Simulation summary

According to r2SCAN, a regular Al-O bond near the interface of Al2O3 on As-terminated In0.5Ga0.5As(001) (1.0 Å into the amorphous Al2O3 from interface 1, the upper As-terminated (001) face of In0.5Ga0.5As against Al2O3, total charge 0, reaction: Al-O + HCl → Al-Cl + H-O) (remark: one path at one site in one model; the bonds that change differ from those named; an end point may not be fully relaxed; more than one step, with one saddle converged; not checked against measurements) has a reverse barrier of 1.93 eV.
At the rev-vdW-DF2//r2SCAN+rVV10 level, the etch step *AlF2 + HF(g) → *AlF2-F + H (on 1 O), where F is shared with Al (HF splitting its H-F bond; once the site has reacted with 2 HF) on adsorbate-free amorphous Al2O3 (at a site with one Al that starts bonded to F at 1.67, F at 1.75, O at 1.87, O at 1.89 and O at 1.94 Å, 1.11 nm² cell) (remark: not checked against measurements; a barrierless path may exist; a higher saddle may lie on the way; one patch of a glass that a learned potential made; other bonds change too; the molecule first splits at other atoms; the product isn't quite the equation's; the saddle covers only a later part of the step; the saddle covers only part of the step) shows a reverse barrier from an intermediate of 0.28 eV.
At the ωB97M-V//r2SCAN+rVV10 level, the etch step (*N)2(*NH)Si(NH2) + HF(g) → (*N)(*NH)SiF(NH2) + *NH (HF breaking the Si-N back bond (to *N)) on β-Si3N4(0001) with a NH2 coverage of 6.0 nm⁻² and a NH coverage of 6.0 nm⁻² (periodic surface cell, 1.50 nm² in area) (remark: r2SCAN+rVV10 missed its lab check on barriers; a higher saddle may lie on the way) shows a reverse barrier of 1.17 eV.
At the r2SCAN+rVV10 level, the etch step (*Si)2(*SiCl)SiCl + Cl(g) → (*Si)(*SiCl)SiCl2 + *Si• (Cl• breaking the Si-Si back bond; biaxially strained by -2%) on dimer-reconstructed Si(100)-(2×1) surface with each dimer atom capped by one Cl (periodic surface cell, 1.14 nm² in area) (remark: this method missed its lab check on barriers; a barrierless path may exist; a lower path may exist; its electronic state is in doubt; semilocal DFT tends to lower or remove radicals' barriers; the saddle may be that of another motion) shows a reverse barrier from an intermediate of 1.34 eV.
According to r2SCAN, an In DB (neighbors: 2 P, 1 O) near the Al2O3/InP(001) interface (In-terminated InP) (0.4 Å into the InP from interface 2, the lower cation-terminated (001) face of InP against Al2O3, total charge 0, reaction: In-H → H in one of that atom's back bonds) (remark: one path at one site in one model; the bonds that change differ from those named; the products have a lower arrangement; not checked against measurements) has a reverse barrier of 0.91 eV and an energy of reaction (final minus initial state) of 0.29 eV.